At the optB88-vdW//rev-vdW-DF2 level, the reaction CHCF* → CCF* + H* on Ir(111) (remark: not checked against measurements) shows a surface reaction energy ΔE, each adsorbate in its own cell of 0.81 eV.
According to harmonic transition-state theory on rev-vdW-DF2, the reaction Zn(C2H5)(hfac)* → Zn(hfac)* + C2H5* on Ru(0001) (hfac: hexafluoroacetylacetonate) (remark: this method missed its lab check on barriers; no saddle, as the path falls straight to the products) has a log₁₀ of the forward rate constant kf (s⁻¹) at 200 °C of 9.8, a log₁₀ of the forward rate constant kf (s⁻¹) at 300 °C of 10.1, a log₁₀ of the forward rate constant kf (s⁻¹) at 400 °C of 10.3, a log10 of the reverse rate coefficient in s⁻¹ per surface site at 300 °C, for unit coverages of the reacting species of 7.3 and a log₁₀ of the surface reaction probability per collision from the gas phase at 300 °C of 0.0.
According to harmonic transition-state theory on r²SCAN+rVV10//rev-vdW-DF2, splitting of CNC(CH3)NC* into co-products CH3CNC* and CN* on the (111) face of rhodium (remark: the same calculation in rev-vdW-DF2 missed its lab check on barriers; the slab's lower magnetic state isn't used) has a log₁₀ of the forward rate constant kf (s⁻¹) at 200 °C of -6.6, a log₁₀ of the forward rate constant kf (s⁻¹) at 300 °C of -3.2, a log₁₀ of the forward rate constant kf (s⁻¹) at 400 °C of -0.8 and a log10 of the reverse rate coefficient in s⁻¹ per surface site at 300 °C, for unit coverages of the reacting species of 5.3.
According to HSE06 ΔSCF on r²SCAN+rVV10 geometries, a C atom (bonded to 3 H and Si; one of 3 alike) of intact adsorbed SiMe3Cl on bare (100) face of MgO (coverage 0.71 per nm²) (remark: its lab check passed, but had no case like this; at best metastable, as a reacted form is lower) has an EB(C 1s) (adsorbate-free surface E_vac = 0, calibrated to one experimental line) of 289.44 eV.
At the RPBE on r²SCAN+rVV10 geometries level, one Co atom on suspended graphene with a tetravacancy of one C and its three nearest neighbours, mono-H-terminated at all 6 rim atoms (remark: the same calculation in r2SCAN+rVV10 missed its lab check) shows an adsorption energy at the most stable site, relative to the isolated atom (positive = bound) of 1.70 eV, a transition-state energy for penetration relative to the free atom of -0.87 eV, an energy at the most stable site relative to an adatom on the pristine sheet of -1.56 eV and a transition-state energy for passing through the sheet, relative to an adatom on the pristine sheet of -0.73 eV.
At the ωB97M-V/SMD//B3LYP-D4 level, the aqueous cleavage of the Si-Si bond of SiH2(OH)-SiH2BH3⁻ (a cluster model of boron-doped silicon) by HF (3 further explicit waters, etchant at 1 mol/L, associative path) (remark: this method missed its lab check; in ωB97M-V/SMD it lies below a neighboring minimum, so is no barrier from that side) shows a ΔG(separated reactants → TS1) for Si-F formation with 2 H transfers at 25 °C of 70.4 kJ mol⁻¹.
According to HSE06-D3(BJ)//r²SCAN+rVV10, the ligand transfer F* + Zn(CH3)2 → CH3* + ZnF(CH3), which hands CH3 to a top Si atom (originally bonded to 3 O and 1 F) on (101) surface of α-cristobalite SiO2 with 4.9 F/nm² (1.63 nm² cell) (remark: not checked against measurements) has an adsorption energy E_ads prior to reaction, with negative values for exothermic adsorption of -0.37 eV, a reaction energy at infinite separation of both reactants and products of 0.20 eV, a reaction energy from the separated reactants to the adsorbed products, before desorption of -0.27 eV and a reaction energy of the product desorption step of 0.47 eV.
According to binary-encounter-Bethe (BEB) theory on Hartree-Fock orbitals with an ωB97M-V threshold, gaseous CrOF4 (name: tetrafluorooxochromium) (remark: not checked against measurements; its ionization threshold is unsure; Hartree-Fock's electronic state may differ from DFT's) has a total electron-impact ionization cross section at 15 eV of 0.0498 Å², a total electron-impact ionization cross section at 20 eV of 0.631 Å², a total electron-impact ionization cross section at 30 eV of 2.89 Å², a total electron-impact ionization cross section at 50 eV of 5.61 Å², a total electron-impact ionization cross section at 70 eV of 6.88 Å² and a total electron-impact ionization cross section at 100 eV of 7.61 Å².
At the r²SCAN on r²SCAN+rVV10 geometries level, one He atom in porous organosilicate glass (SiCOH) with two methyl groups to three Si (modelled as Si27C18O45H54) (at one cell's bottleneck, centred 2.62 Å from the nearest atom of the undisturbed glass, closest contact He to H 2.72 Å) (remark: not checked against measurements; the glass is a bond-switching model) shows an ETS − E_gas for permeation (TS: highest point of the easiest path through the glass, gas: free-gas reference state) of 0.01 eV and an ETS − E_min for diffusion (TS: highest point of the easiest path through the glass, min: lowest-energy site) of 0.01 eV.
According to RPBE//rev-vdW-DF2, cyclo[CH2CH2CHCHCH] adsorbed on δ-phase Ni2Si(100) with Ni termination (axes b < a < c) (remark: the same calculation in rev-vdW-DF2 missed its lab check) has a formation energy ΔEf with respect to gaseous CH4 and H2 of 5.57 eV.
According to HSE06 on r²SCAN geometries, an In atom (with a share of the trapped electrons; neighbours O at 2.09, 2.16, 2.18 and 2.19 Å; nearest metal Ga at 2.88 Å; 1.9 Å from the defect) at an O vacancy (charge 0; the missing O was bonded to 2 In, 1 Ga and 1 Zn; nearest metals Ga at 1.6 Å, In at 1.9 Å, Zn at 2.0 Å, In at 2.3 Å and In at 3.6 Å) in a-InGaZnO4 (cooling rate 270 K/ps) (remark: such values missed their lab check, which had only other elements; a learned potential made the glass) has a quadrupole coupling constant C_Q of ¹¹⁵In of 151 MHz and a quadrupolar asymmetry of 0.81.
According to r²SCAN molecular dynamics, a recoiling O atom in Si2N2O (sinoite structure, axes c < b < a, bonded to 2 Si, 200-atom cell at 0 K, kicked about 3° off [0-10], 100° from pointing at a bonded neighbour, one trajectory after a recoil of 13.1 eV) has a distance between the recoiling atom and its original site 28.56 fs into the recoil of 2.34 Å, a distance between the recoiling atom and its original site 41.89 fs into the recoil of 2.72 Å, a distance between the recoiling atom and its original site 61.75 fs into the recoil of 3.33 Å, a distance between the recoiling atom and its original site 93.11 fs into the recoil of 3.64 Å, a distance between the recoiling atom and its original site 141.5 fs into the recoil of 3.23 Å and a distance between the recoiling atom and its original site 208.17 fs into the recoil of 2.93 Å.
According to r²SCAN+rVV10, polar orthorhombic (Pca21) ZrO2 with Mg on 3.12% of the cation sites and compensating vacancies on 1.56% of the O sites ((111) film at +1% biaxial strain, one quasi-random Zr31MgO63 cell, lowest unconstrained path found for polarization reversal in 32 formula units) has a volume per cation at the transition state of 34.06 Å3 and a computed bandgap energy (at the transition state) of 4.36 eV.
At the PBE0-D3(BJ)//ωB97X-D3(BJ) level, GaH2(OH) → GaH(OH) + H (gas phase) (remark: not checked against measurements) shows a bond dissociation energy at 0 K of 3.20 eV.
At the RPBE//r²SCAN+rVV10 level, the reaction SiH2Cl2(g) → SiHCl2* + H* (dissociative adsorption) at two neighbouring rebonded atoms at a step's foot (bare Si and bare Si) on clean Si(001)-2×1 with rebonded SB steps (4.73 nm² cell) (remark: r2SCAN+rVV10 missed its lab check on barriers; a structure isn't fully relaxed; its electronic state is in doubt; the steps were kept buckled, though a level form with spins is lower in some methods) shows a reverse reaction barrier of 1.89 eV.
According to rev-vdW-DF2, the dissociation of adsorbed CHCHCC into adsorbed CCHCC and H on the Al/Co-terminated CoAl(110) surface (remark: this method missed its lab check) has a forward barrier Ea,fwd, referenced to the adsorbed reactant of 0.55 eV.